First-principles data

We ran LDA on Ag4SiGeS6 in Cm (at 4 GPa) and found that its hole mass (harmonic mean over directions) is 0.824 m_e. We ran mTASK on β-KrF2 in P42/mnm (at 1 GPa) and found that its hole mass (harmonic mean over directions) is 2.264 m_e. When monoclinic LaNa2SSbTe3 in Pm is calculated with r2SCAN+D3(BJ)+SOC, the hole mass (harmonic mean over directions) is 0.523 m_e. When AlH3 in R-3c (at 20 GPa) is calculated with WC, the hole mass (harmonic mean over directions) is 0.595 m_e. When hexagonal CsBrCl2 (cesium dichlorobromide) in P63/mmc is calculated with r2SCAN (remark: doubtful), the hole mass (harmonic mean over directions) is 2.328 m_e. When LiScBi2O6 in R3 is calculated with PBEsol, the hole mass (harmonic mean over directions) is 2.022 m_e, the shear modulus (Hill average) is 35.87 GPa, the Young's modulus (Hill average) is 88.48 GPa, the elastic constant C11 is 182.1 GPa and the elastic constant C12 is 82.21 GPa. We ran r2SCAN+D3(BJ) on SbAs3Se6 in P21/m (+1.6% uniaxial strain along [100]) and found that its hole mass (harmonic mean over directions) is 0.532 m_e, its energy relative to the unstrained cell is 0.532 meV/atom and its uniaxial stress, positive in tension is 0.433 GPa. We ran r2SCAN on hexagonal GdLaO3 in P63/mmc and found that its hole mass (harmonic mean over directions) is 1.825 m_e and its largest spin moment on one atom is 6.748 μB. When monoclinic HfO5PbSi in C2/c is calculated with PBEsol, the hole mass (harmonic mean over directions) is 1.185 m_e. When trigonal CoF6Pt in P-31c is calculated with r2SCAN+rVV10 (remark: doubtful), the hole mass (harmonic mean over directions) is 6.091 m_e. We ran optB88-vdW on CS2 in Pbcn (at 0.5 GPa) and found that its hole mass (harmonic mean over directions) is 0.963 m_e. When triclinic Cd4Mg4SSe4Te3 in P1 (on the lattice of Mg4Pb4Te3SSe4) is calculated with r2SCAN (remark: doubtful), the hole mass (harmonic mean over directions) is 0.473 m_e. When rhombohedral Ir4S3Sb4Te in R3 is calculated with r2SCAN, the hole mass (harmonic mean over directions) is 0.453 m_e and the median energy of the optical transitions is 3.781 eV. When monoclinic SiO2 (silica) in P21 (+1.5% shear strain between [100] and [010]) is calculated with PBEsol, the hole mass (harmonic mean over directions) is 2.361 m_e, the energy relative to the unstrained cell is 0.244 meV/atom and the shear stress is 0.345 GPa. When monoclinic Ge6H22N2O6P2 in P21/c is calculated with TASK (remark: doubtful), the hole mass (harmonic mean over directions) is 3.676 m_e. We ran r2SCAN on cubic AuF6P in Fm-3m (remark: doubtful) and found that its hole mass (harmonic mean over directions) is 4.456 m_e.